compound & space group & system & functional & remark & result & experiment \\
\hline
HfZrMo4 & F-43m & - & DFT (PBE) & - & DOS near E$_{F}$ (about ±0.2 eV) 0.553 states/eV per atom & - \\
NiPt & Pm-3m & - & WC & - & DOS near E$_{F}$ (about ±0.2 eV) 1.715 states/eV per atom & - \\
Ca1 H6 Li1 Ti1 & F$\bar{4}$3m & - & DFT (PBE) & - & largest atomic spin magnetic moment 0.494 μ_B & - \\
Al2PAs & P3m1 & on the lattice of Ga2PAs & DFT (PBEsol) & - & ⟨d$_{NN}$⟩ 2.385 Å; Al-site bond length averaged over the 4 nearest neighbours 2.403 Å & - \\
SnSb2Te4 & - & sheet & DFT (PBE) & - & ionization energy 4.9 eV & - \\
Ca1 In1 P2 Rb1 & P$\bar{4}$m2 & (001) in-plane biaxial strain of +1.2% & MACE-MPA-0 (machine-learned potential) & - & strain energy 1.222 meV per atom; ⟨σ$_{∥}$⟩ (tension positive) 0.461 GPa & - \\
titanium orthosilicate & P2 & - & DFT (PBE) & - & calculated band gap 3.8 eV & - \\
titanium monosulfide & P4/nmm & - & DFT (PBE) & - & density 3.957 g/cm^3; ⟨d$_{NN}$⟩ 2.469 Å; cell length a 3.308 Å; Ti-site bond length averaged over the 6 nearest neighbours 2.552 Å & TiS (P63/mmc): density = 4.46 g/cm³ \\
ordered Ba$_{0.5}$Sr$_{0.5}$ZrO$_{3}$ & P4/mmm & (001) in-plane biaxial strain of +2.4% & rigid-ion Morse (force field) & - & strain energy 20.62 meV per atom; ⟨σ$_{∥}$⟩ (tension positive) 8.845 GPa & - \\
S3 Se1 Sn1 Ta1 & - & freestanding sheet, isotropic in-plane strain of +1% & DFT (PBE) & - & calculated band gap 0.0 eV & - \\
O5 Pb3 Zr1 & I4/mcm & - & SevenNet-l3i5 (machine-learned potential) & - & mean atomic volume 17 Å³/atom & - \\
ordered GaTe$_{0.5}$S$_{0.5}$ & Ima2 & - & PET-OMat-S (machine-learned potential) & - & mean atomic volume 27 Å³/atom & - \\
ordered Ge$_{1.5}$Si$_{1.5}$N$_{4}$ & R3 & (0001) in-plane biaxial strain of -1% & MACE-MPA-0 (machine-learned potential) & - & mean atomic volume 11 Å³/atom & - \\
Pt8GeSi3 & Pm & - & PET-OMat-S (machine-learned potential) & - & G$_{Hill}$ 38.71 GPa; VRH Young's modulus 108.0 GPa & - \\
Hf3 Se4 Te2 & P$\bar{3}$m1 & - & PBE+D3(BJ) & - & enthalpy of formation -1.2 eV/atom & - \\
Bi2 Ga1 Tl1 & P4/mmm & - & DFT (PBEsol) & - & mean atomic volume 27 Å³/atom & - \\
MgZnO2 & P3m1 & - & DFT (PBE) & - & mean atomic volume 12 Å³/atom & - \\
ordered In$_{1.5}$Ga$_{0.5}$S$_{3}$ & R3 & - & HSE06@PBE & - & calculated direct gap E$_{g}$,dir 1.206 eV & - \\
Co4GeSi3 & R3 & +2% uniaxial strain along [1-100] & MACE-MPA-0 (machine-learned potential) & - & mean atomic volume 11 Å³/atom & - \\
aluminum tantalate & P1 & Cm-ordered, unlike-pair fraction 62% & hybrid DFT (HSE06) & - & calculated band gap 5.3 eV & - \\
gallium selenide & - & freestanding sheet & HSE06@PBE & - & calculated band gap 2.8 eV & - \\
Li2FeTe2 & P-4m2 & -0.5% biaxial strain in the (001) plane & DFT (PBEsol) & not the ground state & mean atomic volume 24 Å³/atom & - \\
ordered Ba$_{0.5}$Ca$_{0.5}$NbO$_{3}$ & P4/mmm & - & DFT (PBE) & - & DOS near E$_{F}$ (about ±0.2 eV) 0.239 states/eV per atom & - \\
Al2 Ta1 Ti1 & C2/m & - & r²SCAN+SOC & - & DOS near E$_{F}$ (about ±0.4 eV) 0.571 states/eV per atom & - \\